{"formula": "low-cristobalite SiO2(101) (single-silanol coverage: 4.9 nm⁻²)", "case": "band of the O-H stretch of hydrogen-bonded OH bonded to Si (one mode per cell) at the reacting site before the step O-HfCl3* + glycol → O-HfCl2(OCH2CH2OH)* + HCl (earlier: HfCl4 binds at O-H and loses Cl as HCl), supercell cross-section 1.6 nm²", "xc": "r²SCAN+rVV10", "remark": "such values missed their lab check in r2SCAN+rVV10; rough for a hydrogen-bonded group", "anharmonic vibrational frequency in the Morse approximation [1/cm]": 3417}
{"formula": "a-InGaZnO4 (6.9 OH/nm²)", "case": "band of the O-H stretch of weakly hydrogen-bonded OH bonded to two Zn (one mode per cell) at the reacting site after the step O-H* + O-AlCl2* → (O)2AlCl* + HCl (earlier: AlCl3 monomer binds at O-H and loses Cl as HCl), supercell cross-section 1.2 nm²", "xc": "r²SCAN+rVV10", "remark": "such values missed their lab check in r2SCAN+rVV10; one small patch, and a learned potential made the glass; other bonds also changed, which the equation doesn't show; the product may have lower forms; rough for a hydrogen-bonded group", "anharmonic vibrational frequency in the Morse approximation [1/cm]": 3433}